an O vacancy near the interface of SiO2 on Si0.75Ge0.25(001) strained to Si, 0.1 Å into the amorphous SiO2 from interface 1, total charge 0, reaction: Si-Si + H2 → Si-H + H-Si by r²SCAN+rVV10 (remark: one path at one site in one model; not checked against measurements) → energy of the initial state relative to the neutral site alone and H2 in the gas 0.15 eV, energy of the transition state relative to the neutral site alone and H2 in the gas 2.33 eV, energy of the final state relative to the neutral site alone and H2 in the gas -0.34 eV
a regular Zn-O bond near the interface of amorphous HfO2 on amorphous InGa3Zn2O8, 0.2 Å into the amorphous InGa3Zn2O8 from interface 2, total charge 0, reaction: Zn-O + H2 → Zn-H + H-O by DFT-HSE06 (remark: one path at one site in one model; not checked against measurements) → energy of the initial state relative to the neutral site alone and H2 in the gas 1.47 eV, energy of the transition state relative to the neutral site alone and H2 in the gas 1.60 eV, energy of the final state relative to the neutral site alone and H2 in the gas 0.77 eV